Within r2SCAN meta-GGA, a (001)-oriented delta′-Ti2N surface (I41/amd, no. 141) (film 8.8 angstroms in thickness) is found to have a work function of 3.60 eV.

Within DFT (PBEsol), a (001)-oriented B20 CoSi surface (film 4.4 angstroms in thickness) is found to have a work function of 4.71 eV. Experimentally, CoSi (P213) has a work function of 4.87 eV (polycrystal).

Within DFT (PBE), the (110) surface of Mo5As4 (I4/m) (13.5 Å film) is found to have a work function of 4.10 eV.

Within DFT (PBEsol), the (100) surface of Ga5P2As2Sb (I-4m2) (6.0 Å film) is found to have a work function of 4.72 eV.

The (010) surface plane of Li2Ga intermetallic (Cmcm, no. 63) (film 18.7 angstroms in thickness) was studied in PBEsol+D3(BJ), where its work function equals 3.68 eV.

Within WC, a neutral Hf vacancy in a sheet of HfZrO3Te (24-atom cell) (remark: doubtful) is found to have a work function of 5.22 eV.

Within DFT (PBE), a nanosheet of ordered Zr0.5Ti0.5SnSe4 (P2/m, no. 10) (layer number N = 1) is found to have a work function of 5.59 eV.

Within r2SCAN meta-GGA, the (010) surface plane of YTaSi2 (yttrium tantalum silicide) (Pmc21, no. 26) (film 10.6 angstroms in thickness) is found to have a work function of 3.23 eV.